Mo(C6H6)2 on C6H6-precovered Mo(110) (1.1 C6H6/nm²), 1.75 nm² cell
functional: rev-vdW-DF2
shortest bond from adsorbate C to surface Mo: 2.27 Å
longest Mo-C bond length within the adsorbate: 2.53 Å
longest C-C bond length within the adsorbate: 1.49 Å